Crystal; System; Theory; Remark; Result
amorphous SiO2 with 4.1 OH per nm²; "reaction [C2H3O2]* + Ru(dmbd)(CO)3 → [C2H3O2]Ru(dmbd)(CO)2* + CO (Ru(dmbd)(CO)3 = tricarbonyl(2,3-dimethylbutadiene)ruthenium) at a full inhibitor layer of acetic acid (bound by AcOH + OH* → C2H3O2* + H2O; 3.4 per nm²), 1.45 nm² cell, gas at 10 Pa"; transition-state theory on r2SCAN+rVV10; "not checked against measurements; an unconfirmed saddle; one patch of a glass that a learned potential made; the slab has a lower form; with estimated vibrations"; "base-10 logarithm of the per-site net rate in s⁻¹ at 150 °C, assuming no competing reactions -12.3; base-10 logarithm of the per-site net rate in s⁻¹ at 250 °C, assuming no competing reactions -10.0; base-10 logarithm of the per-site net rate in s⁻¹ at 350 °C, assuming no competing reactions -8.5"
Ti(OiPr)4 adsorbed on a free monolayer of MoS2, with one top S in 16 missing; 0.72 intact molecules per nm²; ωB97M-V//r2SCAN+rVV10; not checked against measurements; adsorption energy, defined as E(adsorbate/surface) − E(surface) − E(free adsorbate) -1.32 eV
clean Mo(110); benzotriazole adsorbed, in-plane cell area 1.12 nm²; RPBE//r2SCAN+rVV10; not checked against measurements; energy change on adsorption of the intact molecule (negative if bound) -1.39 eV
surface reaction AlClF2_ads → AlF2_ads + Cl_ads on CoAl(110), Al/Co termination; -; r2SCAN+rVV10//rev-vdW-DF2; "this method puts whole depositions too far uphill; the slab's lower magnetic state isn't used"; ΔE_r (each adsorbed species calculated separately) -0.22 eV
molecule of H2 occupying an interstice in an amorphous oxide of Ga and Zn in the atomic ratio 5:1; electron chemical potential at the CBM, H2 gas reservoir; HSE; "a learned potential made the glass; not checked against measurements"; standard deviation in the energy of formation of non-dissociated H2 across sites adjoining voids (net charge 0) 0.13 eV
alpha-germanium selenide; Cr_i; DD-RSH-CAM; "a lower state may be missing; a less sure level; may be too deep; less sure for a partly filled d or f shell; this method missed its lab check"; "(+/0) thermodynamic transition level above the valence band edge 1.14 eV; (+/0) thermodynamic transition level below the conduction band edge 0.16 eV"
gas-phase reaction Ga(iBu)3 → GaH(iBu)2 + Me2C=CH2; -; CCSD(T)//PBE0-D3(BJ); the same calculation in ωB97M-V missed its lab check; enthalpy of activation, ΔH‡, at T = 298 K for one step 127.4 kJ mol⁻¹
amorphous-phase InGaZnO4; O atom (bonded to 2 In, 1 Ga and 1 Zn at 1.85 to 2.30 Å), quenched sample no. 3, free of defects; r2SCAN with semicore states; "such values missed their lab check; a learned potential made the glass"; nuclear quadrupole coupling constant C_Q of ¹⁷O -2.04 MHz